First-principles data

Pd₂NiAl (No. 139) by r2SCAN -> product of resistivity and electron mean free path along the least favourable axis 14.8 ×10⁻¹⁶ Ω m²
CaScSe₂ (No. 166) by r2SCAN -> product of resistivity and electron mean free path along the least favourable axis 25.8 ×10⁻¹⁶ Ω m²
Sc₂CoZn (No. 63) by r2SCAN -> product of resistivity and electron mean free path along the least favourable axis 19.4 ×10⁻¹⁶ Ω m², current spin polarisation P 72 %
CeNi₉Si₂ (No. 141) by r2SCAN -> product of resistivity and electron mean free path along the least favourable axis 31.6 ×10⁻¹⁶ Ω m²